Simulation summary

formula & case & theory & remark & result \\
\hline
CoCp2 adsorbed on bare monoclinic HfO2(001) & intact molecule, surface coverage 0.95 nm^-2 & r2SCAN+rVV10 & partly dissociated, with a bond stretched by over 18%; the surface is metastable, as it has a lower form; a bond of the surface opens & deformation energy of the surface 0.66 eV; deformation energy of the adsorbate 2.27 eV; interaction energy of the deformed adsorbate and surface -4.28 eV; nonlocal dispersion term of the adsorption energy -0.76 eV \\
acetylacetone (enol) adsorbed on α-quartz SiO2(0001) with 9.7 F per nm² & intact molecule, surface coverage 0.70 nm^-2 & r2SCAN+rVV10 & - & deformation energy of the surface 0.05 eV; deformation energy of the adsorbate 0.01 eV; interaction energy of the deformed adsorbate and surface -0.50 eV; nonlocal dispersion term of the adsorption energy -0.26 eV \\
CO adsorbed on GaN(0001) with 3/4 ML Cl (three Cl per four top Ga atoms) & intact molecule, surface coverage 0.95 nm^-2 & r2SCAN+rVV10 & distant slab atoms move, so it may depend on the cell's size; the slab has an unscreened polarization field & deformation energy of the surface 0.75 eV; deformation energy of the adsorbate 0.00 eV; interaction energy of the deformed adsorbate and surface -1.01 eV; nonlocal dispersion term of the adsorption energy -0.16 eV; zero-point energy change on adsorption 0.07 eV; highest harmonic wavenumber of the adsorbate 2219 cm-1 \\
H$_{2}$* on bixbyite Y$_{2}$O$_{3}$(111) fluorinated with 3.1 bridging F per nm² & intact molecule, surface coverage 0.52 nm^-2 & r2SCAN+rVV10 & - & deformation energy of the surface 0.00 eV; deformation energy of the adsorbate 0.00 eV; interaction energy of the deformed adsorbate and surface -0.16 eV; nonlocal dispersion term of the adsorption energy -0.04 eV; zero-point energy change on adsorption 0.08 eV; highest harmonic wavenumber of the adsorbate 4298 cm-1 \\
CoCp(CO)2 adsorbed on bare β-Si3N4(0001) & intact molecule, surface coverage 0.67 nm^-2 & r2SCAN+rVV10 & the surface is metastable, as it has a lower form & deformation energy of the surface 3.33 eV; deformation energy of the adsorbate 4.83 eV; interaction energy of the deformed adsorbate and surface -14.55 eV; nonlocal dispersion term of the adsorption energy -0.60 eV \\